Simulation summary

Q: What does PBEsol on HSE06 geometries give for chromium at a substitutional site (Cr_Ge) in diamond-cubic germanium (Fd3̄m) (at the measured lattice, charge -1, spin 3/2, about C3v symmetry, nucleus: Ge with 4 Ge at 2.43 to 2.45 Å, 6.12 Å from the atom with the most spin, mean of 3 alike) (remark: may be spin-contaminated; sensitive to the k-mesh; the isotropic part lacks core polarization)?
A: The ⁷³Ge Fermi contact hyperfine interaction is -4.82 MHz and the ⁷³Ge dipolar hyperfine constant T (A∥ = a_iso + 2T) is -0.04 MHz.